Calculated properties

Compound, Case, Functional, Remark, Result
"*N₂H₄ → *NH₂NH + *H on PF₃*-precovered Ru(0001), 2.9 PF₃* nm⁻²", 1.02 nm² cell, harmonic transition-state theory on RPBE//rev-vdW-DF2, -, "log10 of the forward rate constant in s⁻¹ (200 °C) 4.2; log10 of the forward rate constant in s⁻¹ (300 °C) 5.8; log10 of the forward rate constant in s⁻¹ (400 °C) 6.9; log10 of the backward rate constant in s⁻¹ (300 °C, per site at unit coverages) 1.0"
bare wurtzite ZnO(10-10), "recoil ejection of O from the surface, kick 50° from the outward normal at a random open azimuth to the O atom, which has 3 O-Zn bonds to the surface and is outermost, 1.34 nm² cell at 0 K, one trajectory after a recoil of 9.661 eV", r2SCAN molecular dynamics, "may be off, as the trajectory didn't conserve energy well", gain in potential energy (at 7.75 fs) 1.57 eV; gain in potential energy (at 15.37 fs) 3.27 eV; gain in potential energy (at 25.42 fs) 4.90 eV; gain in potential energy (at 36.67 fs) 5.55 eV; gain in potential energy (at 52.91 fs) 5.93 eV; gain in potential energy (at 74.55 fs) 6.24 eV
near-interface Ga_As in an Al₂O₃/GaAs(001) stack with an As-terminated GaAs surface, "9.4 Å into the GaAs from interface 2, the lower As-terminated (001) face of GaAs against Al2O3, at a site bonded to 4 Ga", TASK, one site in one model; not converged with the cell's size; the same calculation in HSE06 missed its lab check, transition level above valence band of GaAs (0/-1) 0.25 eV; transition level above valence band of GaAs (-1/-2) 0.65 eV
first intermediate in the aqueous cleavage of the Ge-N bond of GeF3-NH2 (a cluster model of the oxidised surface of a nitride of Ge) by HCl, "3 further explicit waters, etchant at 1 mol/L, its parts already together, associative path; at this point: adduct", ωB97M-V/SMD//B3LYP-D4, -, Ge-N Wiberg bond order (bond to the leaving group) 0.78; intrinsic atomic orbital charge on the central Ge 1.66 e; intrinsic atomic orbital charge on the leaving N -0.92 e; Ge-Cl Wiberg bond order (new bond) 0.84